Simulation summary

According to vdW-DF-cx, CsAuSe₃ (C2/c) ([001], [010] shear strain component = +2.4%) has a theoretical electronic band gap of 0.8 eV.
At the rSCAN level, CdZn₂STe₂ (C222) (remark: doubtful: it includes the strain energy of another functional's geometry) shows a formation energy of -0.5 eV per atom.
According to r2SCAN+D3(BJ), In₄Se₂S (R3̄m) (external pressure of 1.5 GPa) has a DOS near EF (about ±0.2 eV) of 0.396 states/eV per atom.
At the optB88-vdW level, LiMgTlF4 (I4mm) shows a theoretical minimum direct energy gap of 3.793 eV.
According to GW (G0W0 from HSE06), SrPbSn₂O₆ (R3) has a theoretical electronic band gap of 4.4 eV.
At the rSCAN level, Al2AsSb (P-4m2) (+1.2% biaxial strain in the (001) plane) shows a theoretical minimum direct energy gap of 1.024 eV.
According to HSE06, LiAgIn₂ (Fm3̄m) has a lowest zone-center optical phonon frequency (negative if imaginary) of 94.48 cm⁻¹.
At the r²SCAN level, Sc₆TeO₁₂ (R3̄) shows a formation energy of -3.3 eV per atom.
According to HSE06+D3, ZrAs₂O₆F₂ (P3̄m1) (external pressure of 8 GPa) (remark: without LO-TO splitting) has a highest phonon wavenumber at q = 0 (without LO–TO splitting) of 1075 cm⁻¹.
At the GW (G0W0 from HSE06) level, Li₂ZnSi (F4̄3m) shows a theoretical electronic band gap of 0.6 eV.
According to PBEsol+DMFT, 2H-VTe₂ (with the lattice vectors of MoTe₂) has a largest long-lived d-shell local moment in the paramagnetic state of 0.762 μ_B, a largest instantaneous d-electron local moment of 2.004 μ_B and a mass enhancement m*/m of 1.755.
At the PET-OMat-S (machine-learned potential) level, Cd₃HgZn₂Se₆ (P3m1) shows a c44 of 16.32 GPa, a Poisson's ratio (Voigt–Reuss–Hill average) of 0.329, a vL (polycrystal) of 3.530 km/s, a polycrystalline transverse sound velocity of 1.783 km/s and a Debye temperature ΘD from the average sound velocity of 196.2 K.
At the PBEsol level, TaBiV₂O₁₀ (Amm2) shows a lowest zone-center optical phonon frequency (negative if imaginary) of -31.62 cm⁻¹.
According to r2SCAN+rVV10, Rh₃P₃I₄Cl₂ (Cm) (remark: doubtful: it includes the strain energy of another functional's geometry) has an enthalpy of mixing ΔH_mix from the P3m1 end members RhPCl₂ and RhPI₂ of -2.633 meV atom⁻¹.
According to TM, Ca₂Pd (I4/mmm) (remark: doubtful) has a DOS near EF (about ±0.2 eV) of 0.599 states/eV per atom.
According to DD-r2SCANH, Fr₂CaH₄ (I4/mmm) has a theoretical minimum direct energy gap of 5.083 eV.